First-principles data

crystal & symmetry & system & method & remark & result \\
\hline
monoclinic ordered CdSnP0.5Sb1.5 & C2, #5 & (001) in-plane biaxial strain of -1.2% & SOGGA & - & E(ε) − E(0) 2.177 meV per atom; average in-plane stress (tensile positive) -0.876 GPa \\
orthorhombic ordered Cd0.2Hg0.2Zn0.6Se & Imm2, #44 & (001) in-plane biaxial strain of +3%, no out-of-plane cell relaxation & MACE-MPA-0+D3(BJ) (machine-learned potential) & - & E(ε) − E(0) 15.08 meV per atom; average in-plane stress (tensile positive) 2.978 GPa \\
monoclinic Co7V3 & C2/m, #12 & (100) in-plane biaxial strain of -0.5% & MEAM (force field) & - & E(ε) − E(0) 0.470 meV per atom; average in-plane stress (tensile positive) -1.318 GPa \\
Nb & - & (110) in-plane biaxial strain of -0.8% & MACE-MPA-0 (machine-learned potential) & - & E(ε) − E(0) 0.074 meV per atom; average in-plane stress (tensile positive) -0.099 GPa \\
trigonal CaF6InV & P312, #149 & +1% strain applied along the [0001] axis & PET-OMat-S (machine-learned potential) & - & E(ε) − E(0) 0.098 meV per atom; σ_uniaxial (tensile > 0) 0.177 GPa \\
monoclinic ordered AlGaS2.5Se0.5 & C2, #5 & (001) in-plane biaxial strain of +0.75% & SevenNet-l3i5 (machine-learned potential) & - & E(ε) − E(0) 1.162 meV per atom; average in-plane stress (tensile positive) 1.314 GPa \\
AlB2Fe2 MAB phase & - & ε = +3.6% along [100], all other strain components zero & CHGNet 0.3.0 (machine-learned potential) & - & E(ε) − E(0) 8.773 meV per atom; σ_uniaxial (tensile > 0) 8.682 GPa \\
Co2Pt2Cu3 & C2/m & -0.75% biaxial strain in the (001) plane & EAM (force field) & - & E(ε) − E(0) 1.091 meV per atom; average in-plane stress (tensile positive) -1.930 GPa \\
tetragonal ordered In0.875Ga0.125Sb & P-4m2, #115 & -1.6% strain applied along the [110] axis & r2SCAN meta-GGA & - & E(ε) − E(0) 1.007 meV per atom; σ_uniaxial (tensile > 0) -0.608 GPa \\
monoclinic Hf2S4Se2Ti & Cm, #8 & (001) in-plane biaxial strain of +1% & r2SCAN+D3(BJ) & - & E(ε) − E(0) 2.088 meV per atom; average in-plane stress (tensile positive) 1.632 GPa \\
Sn5Pb2Si3 & Imm2 & +0.5% biaxial strain in the (001) plane & MACE-MPA-0 (machine-learned potential) & doubtful: it relaxed to a cell whose proportions differ from the given one's by over 8% & E(ε) − E(0) 0.104 meV per atom; average in-plane stress (tensile positive) 0.107 GPa \\
cubic Ba2O6SbTl & Fm-3m, #225 & (001) in-plane biaxial strain of -3% & r2SCAN meta-GGA & - & E(ε) − E(0) 23.97 meV per atom; average in-plane stress (tensile positive) -9.090 GPa \\
ScHSSe & Cmc21 & +1% biaxial strain in the (010) plane & PET-MAD-S 1.6+D3(BJ) (machine-learned potential) & - & E(ε) − E(0) 1.395 meV per atom; average in-plane stress (tensile positive) 1.032 GPa \\
hexagonal Ga2Gd & P6/mmm, #191 & ε = +3% along [1-100], all other strain components zero & PET-OMat-S (machine-learned potential) & - & E(ε) − E(0) 8.989 meV per atom; σ_uniaxial (tensile > 0) 4.163 GPa \\
hexagonal Ba4O9Ta2 & P63/m, #176 & +1.2% strain applied along the [1-100] axis & r2SCAN meta-GGA & - & E(ε) − E(0) 0.811 meV per atom; σ_uniaxial (tensile > 0) 1.174 GPa \\
tetragonal Nb2Si2Ta & P4/mbm, #127 & (110) in-plane biaxial strain of +1.6%, no out-of-plane cell relaxation & MACE-MPA-0 (machine-learned potential) & - & E(ε) − E(0) 11.88 meV per atom; average in-plane stress (tensile positive) 7.165 GPa \\